Calculated properties

Al3Sc in Pm-3m, interstitial Cl, another low site, Cl next to 3 Al and 1 Sc, 1.67 Å from the nearest ideal Al site | r2SCAN+rVV10 on rescaled r2SCAN geometries (remark: not checked against measurements) | relative energy (above r2SCAN's most stable site, which has Cl next to 4 Al and 2 Sc, host Al displaced off the lattice sites; without zero-point energy): 0.05 eV
TiN in Fm-3m, no. 225, Cl_i, alternative low-energy site, Cl kicks out a host N atom and occupies its site, coordinated by 6 Ti and 10 N, 0.13 Å from the nearest ideal N position, with host N displaced off-lattice | PBEsol on rescaled r2SCAN geometries (remark: not checked against measurements; the small cell strains the interstitial, raising its energy) | relative energy E_rel with respect to the site most favoured by r2SCAN (Cl with 6 Ti and 6 N neighbours, host N pushed off its lattice site, no zero-point correction): 0.15 eV
NiAl in Pm-3m, no. 221, S_i, another low-energy site, S coordinated by 4 Ni and 2 Al, 1.51 Å from the closest ideal Al lattice site | RPBE on rescaled r2SCAN geometries (remark: not checked against measurements) | energy relative to the most stable r2SCAN site (S with 4 Ni and 2 Al neighbors) excluding zero-point energy: 0.02 eV
Ta2N in P-31m, no. 162, H_i, another low-energy site, H with 6 Ta and 2 N neighbors, 2.14 Å from the nearest ideal Ta lattice position | r²SCAN (remark: not checked against measurements) | energy relative to the most stable r2SCAN site (H with 6 Ta and 2 N neighbors) excluding zero-point energy: 0.05 eV
MoN in Pnma, no. 62, H_i, a further low-energy defect structure, 1 N adjacent to the H atom, which lies 1.08 Å from the closest ideal N site | r2SCAN+rVV10 on rescaled r2SCAN geometries (remark: not checked against measurements) | energy relative to the most stable r2SCAN site (H with 3 Mo and 4 N neighbors) excluding zero-point energy: 0.15 eV
RhAl in Pm-3m, no. 221, N_i, another low-energy site, N with 2 Al and 4 Rh neighbors, 1.49 Å from the nearest ideal Al lattice position | r²SCAN (remark: not checked against measurements) | energy relative to the most stable r2SCAN site (N with 2 Rh and 4 Al neighbors) excluding zero-point energy: 0.03 eV
PtAl2 in Fm-3m, no. 225, Cl_i, additional low-lying site, Cl located 1.57 Å from the nearest unrelaxed Al position and adjacent to 2 Al and 2 Pt, host Al relaxed away from the lattice sites | PBEsol on rescaled r2SCAN geometries (remark: not checked against measurements; a lower, broken-up form of the interstitial isn't counted) | relative energy E_rel with respect to the site most favoured by r2SCAN (Cl with 3 Pt and 4 Al neighbours, host Al pushed off its lattice site, no zero-point correction): 0.24 eV
Cu in Fm-3m, no. 225, F_i, a further low-energy defect structure, 4 Cu adjacent to the F atom, which lies 1.55 Å from the closest ideal Cu site | RPBE on rescaled r2SCAN geometries (remark: not checked against measurements) | energy above the r2SCAN ground-state configuration (F coordinated by 6 Cu, ZPE not included): -0.02 eV
Ti2AlC in P63/mmc, interstitial H, another low site, H next to 3 Al and 2 Ti, 1.76 Å from the nearest ideal Al site | RPBE on rescaled r2SCAN geometries (remark: not checked against measurements) | energy relative to the most stable r2SCAN site (H with 1 Al and 3 Ti neighbors) excluding zero-point energy: 0.20 eV
NiSi in Pnma, no. 62, F_i, another low site, F takes a site of Si and pushes that atom out, F next to 1 Si and 2 Ni, host Si displaced off the lattice sites, 0.64 Å from the nearest ideal Si site | PBEsol on rescaled r2SCAN geometries (remark: not checked against measurements) | relative energy (above r2SCAN's most stable site, which has F next to 1 Si and 2 Ni, host Si displaced off the lattice sites; without zero-point energy): 0.18 eV
AuAl2 in Fm-3m, interstitial F, another low site, F next to 2 Al, 1.50 Å from the nearest ideal Al site | r²SCAN (remark: not checked against measurements) | energy above the r2SCAN ground-state configuration (F coordinated by 2 Al, ZPE not included): 0.08 eV
TiSi2 in Cmcm, interstitial H, another low site, H next to 2 Si and 2 Ti, 1.56 Å from the nearest ideal Si site | r2SCAN+rVV10 on rescaled r2SCAN geometries (remark: not checked against measurements) | energy relative to the most stable r2SCAN site (H with 2 Si and 2 Ti neighbors) excluding zero-point energy: 0.06 eV